Computed values

Formula	Symmetry	Theory	Shortest Pd–Sb distance [Å]	Shortest Pt–Sb distance [Å]
Pd3 Pt1 Sb1	C2/m, monoclinic	DFT (r2SCAN)	2.62	2.64